| Crystal | Case | Method | Remark | Result |
|---|---|---|---|---|
| (101)-oriented alpha-cristobalite SiO₂ with a silanol number of 4.9 OH/nm2 (all single silanols) | reaction O-H* + Al(OiPr)3 → O-Al(OiPr)2* + iPrOH (first ligand exchange), 1.63 nm² cell | r2SCAN+rVV10 | charges from the smooth valence density | Bader charge of the reacting Al atom at the transition state 2.48 e |
| AlN(10-10), with one OH on each top Al and one H on each top N | etch step *Al + *NH + HCl(g) + H2O(g) → *Al-Cl + *NH-H + H2O(g) (HCl splitting its H-Cl bond over Al and NH, with H2O as the proton's relay), 0.93 nm² cell | r2SCAN+rVV10 | the saddle covers only a later part of the step; the surface is metastable, as it has a lower form; charges from the smooth valence density | Bader charge of the reacting Al atom at the transition state 2.43 e; Bader charge of the reacting N atom at the transition state -1.90 e; Bader charge of the reacting Cl atom at the transition state -0.80 e; Bader charge of the reacting O atom at the transition state -1.31 e |